Calculated properties

## Au4PdIn (C2/m)
PET-OMat-S (machine-learned potential) results
formation energy: -0.17 eV/atom

## orthorhombic intermetallic CrAu$_5$ (Pmmm, No. 47)
MS0 results
formation energy: -0.07 eV/atom

## rhombohedral Hg$_4$S$_2$SeTe (R3m, No. 160)
PBEsol results
formation energy: -0.16 eV/atom

## rhombohedral WMoSe$_4$ (tungsten molybdenum selenide) (R3m, No. 160)
r2SCAN+rVV10 results
formation energy: -0.68 eV/atom

## orthorhombic Cs$_2$Na$_2$TiTe$_4$ (cesium sodium titanium telluride) (C222, No. 21)
PET-MAD-S 1.6 (machine-learned potential) results
formation energy: -1.17 eV/atom

## tetragonal Tl$_2$AsF$_5$ (I4mm, No. 107)
r²SCAN results
formation energy: -2.06 eV/atom

## orthorhombic TeSe$_3$O$_8$ (Ama2, No. 40)
MACE-MPA-0+D3(BJ) (machine-learned potential) results
formation energy: -1.00 eV/atom

## Sc3Li2Zn (P4/mmm)
HSE06 results
formation energy: 0.00 eV/atom

## tetragonal intermetallic LaZrBi (P4/nmm, No. 129)
r²SCAN results
formation energy: -0.73 eV/atom

## Al5N4Sb (R3m)
r2SCAN+D3(BJ) results
formation energy: -1.19 eV/atom

## trigonal intermetallic NbWMo (P3m1, No. 156)
RPA@r2SCAN results
formation energy: -0.07 eV/atom

## tetragonal Zr$_2$PdAuCu$_2$In$_2$ (P$\bar{4}$m2, No. 115)
AM05 results
formation energy: -0.45 eV/atom

## rhombohedral intermetallic Fe$_7$Pd (R$\bar{3}$m, No. 166)
HSE06 results
formation energy: -0.09 eV/atom

## CaTi2Se5 (C2)
r²SCAN results
formation energy: -1.33 eV/atom

## trigonal Cu$_3$Ni$_4$Ge$_2$ (copper nickel germanide) (P$\bar{3}$m1, No. 164)
HSE06 results
formation energy: -0.16 eV/atom

## trigonal Mo$_2$SSe$_3$ (P$\bar{3}$m1, No. 164)
rVV10 results
formation energy: -0.46 eV/atom